Q: What does r2SCAN+rVV10 give for an isolated Ru atom adsorbed on Mo(110) covered by two pseudomorphic W overlayers (remark: the added element's arrangement is assumed)?
A: The distance to the nearest W atom (at the easiest hop's saddle) is 2.35 Å, the height above the clean surface's outermost atom (at the easiest hop's saddle) is 1.86 Å, the Bader charge (at the easiest hop's saddle) is -0.55 e and the magnitude of its Hirshfeld spin moment (at the easiest hop's saddle) is 0.00 μB.

Task: estimate the r2SCAN+rVV10 result for an isolated C adatom on W(100) (remark: the slab's magnetism may be an artefact).
Answer: distance to the nearest W atom (at its lowest site) 2.17 Å, height above the clean surface's outermost atom (at its lowest site) 0.59 Å, Bader charge (at its lowest site) -1.54 e and magnitude of its Hirshfeld spin moment (at its lowest site) 0.00 μB